r2SCAN ΔSCF on r2SCAN+rVV10 geometries gives a surface Cu atom (bonded to 9 Cu, and to 2 Co of the adsorbate; level with the adsorbate-free surface's top heavy atom) beside intact adsorbed Co2(CO)8 on clean Cu(111) (coverage 1.14 per nm²) (remark: its lab check passed, but had no case like this; at best metastable, as a reacted form is lower) an EB(Cu 2p3/2) (EF = 0, calibrated to one experimental line) of 932.75 eV, an EB(Cu 2p3/2) − EB(substrate Cu 2p3/2) of -0.05 eV, a Cu 2p3/2 BE shift from the substrate line (initial-state part only) of -0.15 eV and a Cu 2p3/2 XPS shift due to final-state effects, measured from the substrate's own peak of 0.10 eV.